Computed values

Compound & Space group & Theory & Remark & Energy per atom referenced to the I4mm atomic arrangement [meV atom⁻¹] \\
\hline
Ru$_{3}$AgNi$_{2}$Pt$_{2}$ & Amm2 & HSE06 & doubtful: it includes the strain energy of another functional's geometry & -78.69 \\
W2IrRh3Al2 & Cmmm & HSE06 & doubtful: it includes the strain energy of another functional's geometry & -0.289 \\
Zr$_{4}$Si$_{4}$Te$_{2}$SeS & Aem2 & r²SCAN & doubtful: it includes the strain energy of another functional's geometry & 6.951 \\
HfSrBaS$_{4}$ & Cmcm & rev-vdW-DF2 & - & 0.965 \\
KRb3Li4Te4 & Amm2 & PET-OMat-S+D3(BJ) (machine-learned potential) & - & 0.030 \\
Pd$_{4}$Mo$_{4}$VTi$_{3}$ & Pmm2 & SevenNet-l3i5 (machine-learned potential) & - & 1.177 \\
Ni$_{4}$PdCoPt$_{2}$Si$_{4}$ & Pmm2 & LDA & doubtful: it includes the strain energy of another functional's geometry & -9.170 \\
PdRh3Ni4As2P2 & P1 & HSE06 & doubtful: it includes the strain energy of another functional's geometry & -1.516 \\